First-principles data

W3NbO8 in P2/m was studied in PET-OMAD-S (machine-learned potential), where its V/N equals 11.1 Å3/atom.

Within GGA-PBEsol, GeSiO<sub>4</sub> in P-42<sub>1</sub>m, no. 113 (+2.4% biaxial strain in the (100) plane) is found to have a V/N of 8.9 Å3/atom.